## single molybdenum atom substituted into the copper lattice 1.8 Å beneath the (100) face
rev-vdW-DF2 results
height of Mo above the clean surface's top atoms: -1.65 Å
displacement of Mo from the lattice site: 0.10 Å
distance from Mo to the nearest Cu: 2.55 Å
Bader charge of Mo: 0.50 e
largest displacement of a host atom: 0.13 Å

## Mo-substituted Pd(111) (one host atom replaced in the top layer)
rev-vdW-DF2 results
height of Mo above the clean surface's top atoms: -0.26 Å
displacement of Mo from the lattice site: 0.26 Å
distance from Mo to the nearest Pd: 2.54 Å
Bader charge of Mo: 1.02 e
largest displacement of a host atom: 0.08 Å

## Mo in place of one Al atom 4.1 Å below the Al/Co-terminated CoAl(110) surface
rev-vdW-DF2 results
height of Mo above the clean surface's top atoms: -4.08 Å
displacement of Mo from the lattice site: 0.04 Å
distance from Mo to the nearest Co: 2.42 Å
distance from Mo to the nearest Al: 2.86 Å
Bader charge of Mo: 0.41 e
largest displacement of a host atom: 0.07 Å

## Mo-substituted tetragonal WSi2(112) (Si-terminated, one Si → Mo, site depth 0.5 Å)
rev-vdW-DF2 results
height of Mo above the clean surface's top atoms: -0.02 Å
displacement of Mo from the lattice site: 0.56 Å
distance from Mo to the nearest Si: 2.44 Å
distance from Mo to the nearest W: 2.67 Å
Bader charge of Mo: 0.17 e
largest displacement of a host atom: 0.38 Å

## Mo-substituted Ru(10-10) (one host atom replaced in the top layer)
rev-vdW-DF2 results
height of Mo above the clean surface's top atoms: 0.04 Å
displacement of Mo from the lattice site: 0.04 Å
distance from Mo to the nearest Ru: 2.62 Å
Bader charge of Mo: 0.60 e
largest displacement of a host atom: 0.05 Å

## molybdenum incorporated at one Si lattice site 4.5 Å beneath the IrSi(011) surface (Si-terminated), crystal axes b, a, c in order of increasing length
rev-vdW-DF2 results
remark: a whole plane shifted sideways, so it may depend on the slab's size
height of Mo above the clean surface's top atoms: -4.49 Å
displacement of Mo from the lattice site: 0.54 Å
distance from Mo to the nearest Ir: 2.43 Å
distance from Mo to the nearest Si: 2.86 Å
Bader charge of Mo: 1.06 e
largest displacement of a host atom: 0.58 Å

## Mo in place of one Ti atom 1.0 Å below the Si-terminated C54-TiSi2(111) surface, axes a < b < c
rev-vdW-DF2 results
remark: the clean surface is partly reconstructed
height of Mo above the clean surface's top atoms: -1.10 Å
displacement of Mo from the lattice site: 0.13 Å
distance from Mo to the nearest Si: 2.48 Å
Bader charge of Mo: 0.07 e
largest displacement of a host atom: 0.09 Å

## substitutional Mo at a top-layer Si site of the Si-terminated tetragonal MoSi2(112) surface
rev-vdW-DF2 results
height of Mo above the clean surface's top atoms: -0.23 Å
displacement of Mo from the lattice site: 0.71 Å
distance from Mo to the nearest Si: 2.39 Å
distance from Mo to the nearest Mo: 2.54 Å
Bader charge of Mo: 0.12 e
largest displacement of a host atom: 0.55 Å